| Crystal | Case | Functional | Remark | Lowest segregation energy relative to the same kind of site in bulk NiAl (negative if bound) [eV] |
|---|---|---|---|---|
| Mn substituting for Ni at the Σ3 (111)[1-10] symmetric tilt grain boundary in CsCl-type NiAl | 1.76 solute atoms per nm² | RPBE | not checked against measurements | -0.30 |